Formula	Space group	System	Method	Remark	Result
Co₄RuSi₅	P4/mmm	-	r2SCAN meta-GGA	-	cell volume per atom 10.8 A^3/atom
Sc7Co2S2	Imm2	(010) surface, 13.5 Å film	HSE12s	doubtful: it includes the strain energy of another functional's geometry	specific surface energy 1.86 J m-2
NbS2F2	P-1	sheet, 2 layers	r²SCAN+D3(BJ)-ATM+SOC	-	cleavage energy 0.24 J m-2
EuCl2	Pnma	(010) surface, 6.6 Å film	DFT (PBEsol)	-	specific surface energy 0.27 J m-2
F₆K₂LiNi	Fm3̄m	Cs-for-K substitution, 1 in 6	HSE06 hybrid DFT	-	total magnetic moment per cell 3 Bohr magnetons; largest local magnetic moment (spin contribution) 0.865 Bohr magnetons
Au₂ScY₂	P4/mbm	neutral Sc vacancy defect, 30-atom cell, from the pure elements	MACE-MPA-0 (machine-learned potential)	-	formation energy E_f 1.27 eV
SrSeO3	P21/m	(100) surface, 16.9 Å film	HSE06 hybrid DFT	-	calculated energy band gap 5.21 eV
CaPS₃	R3̄	-	r²SCAN+D4	-	cell volume per atom 23.8 A^3/atom
diyttrium carbide electride	R3̄m	(112̄0) surface, 8.9 Å film	SG4	-	average DOS within approximately ±0.2 eV of the Fermi level 1.048 states/eV per atom
AsNiZn	F4̄3m	neutral As vacancy defect, 24-atom cell, from the pure elements	DFT (PBEsol)	-	formation energy E_f 2.61 eV
Mo₄TaW₂	Cm	(010) surface, 4.7 Å film	r2SCAN meta-GGA	-	average DOS within approximately ±0.2 eV of the Fermi level 1.042 states/eV per atom
strontium orthogermanate (Sr₂GeO₄)	P2₁/c	Bi-for-Sr substitution (8-fold site), 1 in 8	r2SCAN meta-GGA	-	energy of substitution 6.50 eV
CsVMo2O8	P-3m1	(10-10) surface, 9.8 Å film	v2-sregTM	-	magnetization M 0.17 μ_B/atom
MgPt5Ga	P4/mmm	neutral Pt vacancy (12-fold site), 28-atom cell	N12	-	average DOS within approximately ±0.4 eV of the Fermi level 0.673 states/eV per atom
CrRu3	P-6m2	-	r²SCAN+rVV10	-	average DOS within approximately ±0.2 eV of the Fermi level 0.928 states/eV per atom; ⟨v_F⟩ 4.586 10⁵ m/s
NiWP2	P63/mmc	(10-10) surface, 14.4 Å film	DFT-LDA	-	work function Φ 5.11 eV
Nb₂PZr	Cmcm	Ta-for-Nb substitution, 1 in 12	HSE06 hybrid DFT	-	average DOS within approximately ±0.4 eV of the Fermi level 0.342 states/eV per atom
Sc4ZnC2Bi	P-6m2	-	DFT (PBEsol)	without LO-TO splitting	top zone-centre optical mode 497 cm-1
Au₈BaNi₄	I4/mmm	-	r2SCAN meta-GGA	-	a-axis length 9.138 Å; c-axis length 5.271 Å
In₂SbTi₅	I4/mmm	neutral Ti vacancy defect (next to 4 Sb and 8 Ti), 32-atom cell	HSE06 hybrid DFT	-	average DOS within approximately ±0.4 eV of the Fermi level 0.662 states/eV per atom
GeO₈Sc₄	C2/m	-	DFT-LDA	doubtful: it includes the strain energy of another functional's geometry	ΔH_f -3.38 eV per atom
In5GaP5Sb	Pmm2	Si substituting for P (site 3 of 5), 1 in 20	MACE-MPA-0 (machine-learned potential)	-	energy of substitution 1.20 eV
BiCd₄Pd₄	C2/m	-	HSE06 hybrid DFT	-	calculated energy band gap 0.00 eV
CaF₈HfLi₂	I4̄	Pb-for-Li substitution (site 2 of 2), 1 in 4	HSE06 hybrid DFT	-	calculated max. energy gap near E_F 5.172 eV; calculated energy of the lowest unoccupied state relative to the highest occupied state 1.585 eV; total magnetic moment per cell 1 Bohr magnetons; largest local magnetic moment (spin contribution) 0.205 Bohr magnetons
Se₃TeZr₂	C2/m	two-dimensional structure, 1 layer	rVV10	-	work function Φ 5.15 eV
Mg₃Rh₂Zn₄	C2/m	(100) surface, 8.3 Å film	HSE06 hybrid DFT	-	average DOS within approximately ±0.2 eV of the Fermi level 0.262 states/eV per atom
Ga₂LaZr₂	I4/mmm	(100) surface, 6.4 Å film	HSE06 hybrid DFT	-	calculated energy band gap 0.00 eV
In₃Pt₂	P3̄m1	-	r²SCAN-L	-	average DOS within approximately ±0.4 eV of the Fermi level 0.252 states/eV per atom
IrNi₃Si₄	R3	Co-for-Ni substitution, 1 in 12	r2SCAN meta-GGA	-	energy of substitution -0.29 eV
Ga₂Ir₃Zn	P4/mmm	Cd-for-Zn substitution, 1 in 4	PET-OMat-S (machine-learned potential)	-	energy of substitution 1.10 eV
Ba₃GaInSn₂	Imm2	-	MS0	-	average DOS within approximately ±0.4 eV of the Fermi level 0.394 states/eV per atom
ZnIn2SSe3	P1	Sb substituting for Se (site 2 of 3), 1 in 15	r²SCAN+rVV10	-	total magnetic moment per cell 1 Bohr magnetons; largest local magnetic moment (spin contribution) 0.343 Bohr magnetons